Computed values

r2SCAN meta-GGA gives an O-for-S substitution (O<sub>S</sub>) in cubic Cu<sub>3</sub>AsS<sub>4</sub> in P-43m, no. 215 (1/16 substitution) a lattice parameter along the a axis of 5.221 angstrom, a mean distance between the dopant and its 4 nearest neighbours of 2.164 angstrom and a volume change per atom of -2.034 %. mBJ predicts that trigonal Ba<sub>2</sub>NiF<sub>6</sub> in P-3m1, no. 164 has a net magnetization of 0.2 μB per atom. SevenNet-l3i5 (machine-learned potential) gives a N-for-O substitution (N<sub>O</sub>) (next to 2 Ir) in tetragonal Ca<sub>2</sub>Ir<sub>2</sub>O<sub>7</sub> in I4<sub>1</sub>/amd, no. 141 (1/28 substitution) a substitution energy of 2.9 eV. r2SCAN meta-GGA predicts that a thin film exposing the (100) face of BaAgSb (approximately 7 Å thick, indexed in the ordered unit cell, with Au on the outermost Ag sites) has a density of states N(E) averaged over approximately E<sub>F</sub> ± 0.2 eV of 0.520 states/eV per atom. DFT (PBEsol) gives a neutral Si vacancy in ZnSiO3 in Pnma (40-atom cell, from the pure elements) (remark: doubtful: the cells may differ in a second way, such as a distortion that only some of them made, so their differences needn't come from the stated change) a formation enthalpy of 12.0 eV. DFT-LDA gives Cd5SSeTe3 in P1 a calculated HOMO-LUMO gap of 0.128 eV. DFT (PBEsol) predicts that tetragonal Hf<sub>4</sub>CuAg<sub>3</sub>Ge<sub>8</sub> in I-42m, no. 121 has a density of states N(E) averaged over approximately E<sub>F</sub> ± 0.4 eV of 0.366 states/eV per atom and a ΔE<sub>mix</sub> vs. P4/nmm HfCuGe<sub>2</sub> and P4/nmm HfAgGe<sub>2</sub> of 11.89 meV per atom. r2SCAN meta-GGA predicts that the (010) monoclinic Ga<sub>2</sub>AlP<sub>3</sub> surface in Cc, no. 9 (slab thickness = 5.8 Å) has an EA of 4.9 eV.